Simulation summary

1. SrCaLa$_{2}$In$_{4}$ [R$\bar{3}$m]: r²SCAN closest La–In contact distance 3.36 Å, closest Ca–In contact distance 3.38 Å, closest Sr–In contact distance 3.44 Å
2. Ba$_{3}$GaSe$_{4}$Cl [Pnma]: r2SCAN+rVV10 closest Ga–Se contact distance 2.36 Å, closest Ba–Cl contact distance 3.11 Å
3. Cu$_{3}$OF$_{5}$ [P2$_{1}$]: r²SCAN closest Cu–O contact distance 1.85 Å, closest Cu–F contact distance 1.92 Å
4. ErNi4P2 [P42/mnm]: r²SCAN closest Ni–P contact distance 2.28 Å, closest Er–P contact distance 2.78 Å
5. Eu5O4(SeO3)2Br3 [C2/m]: r²SCAN closest Se–O contact distance 1.67 Å, closest Eu–O contact distance 2.27 Å, closest Eu–Br contact distance 3.07 Å
6. YScPd$_{2}$Sb$_{2}$ [Pm]: r²SCAN closest Sc–Pd contact distance 2.71 Å, closest Pd–Sb contact distance 2.72 Å, closest Y–Pd contact distance 2.81 Å
7. La$_{2}$Ni$_{4}$AuP$_{3}$ [P$\bar{4}$m2]: r²SCAN closest Ni–P contact distance 2.26 Å, closest Ni–Au contact distance 2.45 Å, closest La–Ni contact distance 3.08 Å
8. V4WMn3 [P4/mmm]: r²SCAN closest V–Mn contact distance 2.57 Å, closest V–W contact distance 2.63 Å